* CoTbC (No. 131), Y_Tb center, 25% Y substitution: DFT (PBEsol) lattice constant a 3.569 Å, c 6.804 Å, average bond length at the dopant site (4 nearest neighbors) 2.477 Å, ΔV_atom/V_atom 0.521 %
* W3TaS4Se4 (No. 25), Cl_Se center (next to 3 W), 1 out of 8: r²SCAN+D3(BJ) lattice constant a 3.262 Å, unit-cell parameter b 12.47 Å, c 5.657 Å, average bond length at the dopant site (3 nearest neighbors) 2.490 Å, ΔV_atom/V_atom -2.254 %